At the r2SCAN shifted to the HSE06 gap level, tetragonal scheelite bismuth orthovanadate shows a threshold energy for direct absorption of 1 per micrometer of 3.37 eV, a calculated onset energy in excess of the band gap Eg of 0.08 eV, a threshold energy for direct absorption of 10 per micrometer of 3.41 eV, a direct-transition absorption coefficient α(589 nm) of 0.00 per μm and an ideal solar cell efficiency η (thickness L = 0.5 μm, direct absorption) of 1.8 %.
At the r2SCAN+rVV10 shifted to the HSE06 gap level, Cs2PtBr4 (P4/mmm) shows a threshold energy for direct absorption of 1 per micrometer of 4.33 eV, a calculated onset energy in excess of the band gap Eg of 1.27 eV, a threshold energy for direct absorption of 10 per micrometer of 4.73 eV, a direct-transition absorption coefficient α(589 nm) of 0.00 per μm and an ideal solar cell efficiency η (thickness L = 0.5 μm, direct absorption) of 0.2 %.
At the r2SCAN shifted to the HSE06 gap+SOC level, Bi(TeO3)F (Pca21, #29) shows a threshold energy for direct absorption of 1 per micrometer of 4.10 eV, a calculated onset energy in excess of the band gap Eg of 0.03 eV, a threshold energy for direct absorption of 10 per micrometer of 4.39 eV, a direct-transition absorption coefficient α(589 nm) of 0.00 per μm and an ideal solar cell efficiency η (thickness L = 0.5 μm, direct absorption) of 0.0 %.
According to r2SCAN+rVV10 shifted to the HSE06 gap, C12H14Cl4N4O2Pt (P-1, #2) has a threshold energy for direct absorption of 1 per micrometer of 2.82 eV, a calculated onset energy in excess of the band gap Eg of 0.08 eV, a threshold energy for direct absorption of 10 per micrometer of 3.00 eV, a direct-transition absorption coefficient α(589 nm) of 0.00 per μm and an ideal solar cell efficiency η (thickness L = 0.5 μm, direct absorption) of 5.7 %.
At the r2SCAN+U shifted to the HSE06 gap level, Ag2MgCoF6 (silver magnesium cobalt fluoride) (P21/c, #14) shows a threshold energy for direct absorption of 1 per micrometer of 4.25 eV, a calculated onset energy in excess of the band gap Eg of 1.02 eV, a threshold energy for direct absorption of 10 per micrometer of 6.36 eV, a direct-transition absorption coefficient α(589 nm) of 0.00 per μm and an ideal solar cell efficiency η (thickness L = 0.5 μm, direct absorption) of 0.1 %.
According to r2SCAN shifted to the HSE06 gap, alpha-magnesium pyrovanadate (P21/c, #14) has a threshold energy for direct absorption of 1 per micrometer of 4.83 eV, a calculated onset energy in excess of the band gap Eg of 0.05 eV, a threshold energy for direct absorption of 10 per micrometer of 4.99 eV, a direct-transition absorption coefficient α(589 nm) of 0.00 per μm and an ideal solar cell efficiency η (thickness L = 0.5 μm, direct absorption) of 0.0 %.
According to r2SCAN+U shifted to the HSE06 gap, Li4Mn3O7 (P-1) has a threshold energy for direct absorption of 1 per micrometer of 3.06 eV, a calculated onset energy in excess of the band gap Eg of 0.31 eV, a threshold energy for direct absorption of 10 per micrometer of 4.03 eV, a direct-transition absorption coefficient α(589 nm) of 0.00 per μm and an ideal solar cell efficiency η (thickness L = 0.5 μm, direct absorption) of 3.6 %.
According to r2SCAN shifted to the HSE06 gap, CaZnSnF6 (calcium zinc tin fluoride) (P312, #149) has a threshold energy for direct absorption of 1 per micrometer of 5.15 eV, a calculated onset energy in excess of the band gap Eg of 0.28 eV, a threshold energy for direct absorption of 10 per micrometer of 5.35 eV, a direct-transition absorption coefficient α(589 nm) of 0.00 per μm and an ideal solar cell efficiency η (thickness L = 0.5 μm, direct absorption) of 0.0 %.